{"compound": "gaseous SiCl3(NiPr2)", "system": "name: trichloro(diisopropylamino)silane", "method": "binary-encounter-Bethe (BEB) theory on G0W0 levels//ωB97X-D3(BJ)", "remark": "not checked against measurements", "electron energy at the peak of the ionisation cross section [eV]": 72}
{"compound": "α-quartz GeO2", "space_group": "P3121", "system": "N on O's site next to Y on Ge's site, charge 0, spin 1, about C1 symmetry, nucleus: Ge with 3 O at 1.74 Å and 1 N at 1.87 Å, 1.87 Å from the atom with the most spin", "method": "PBEsol on HSE06 geometries", "remark": "the isotropic part lacks core polarization", "isotropic ⁷³Ge hyperfine constant [MHz]": 22.9, "⁷³Ge axial hyperfine parameter b (defined by A∥ = a + 2b) [MHz]": 0.55}
{"compound": "surface reaction Co(CO)3(NO)(a) → Co(CO)3(a) + NO(a) on Si-terminated CoSi2(111) with H preadsorbed at 8.1 atoms nm⁻²", "system": "1.12 nm² cell", "method": "harmonic transition-state theory on rev-vdW-DF2", "remark": "this method missed its lab check on clean surfaces' barriers; the layer rearranges into a lower form than its reference; counts from the reactant's rearranged layer; the top may be too high, as its layer is in a higher form than the reactant's; DFT didn't follow the whole path; may be too fast, as any rise to the separated fragments isn't counted", "decadic logarithm of the forward rate coefficient in s⁻¹ at 200 °C": 8.2, "decadic logarithm of the forward rate coefficient in s⁻¹ at 300 °C": 8.7, "decadic logarithm of the forward rate coefficient in s⁻¹ at 400 °C": 9.1}
{"compound": "zinc-blende InSb", "space_group": "F-43m", "system": "Rh on In's site, with the pure elements as reservoirs", "method": "r2SCAN+rVV10 with HSE06 band edges", "remark": "an unsure finite-size correction; not checked against measurements", "E_form (EF at midgap) [eV]": 1.53, "preferred defect charge q with the electron chemical potential at mid-gap [e]": 0.00}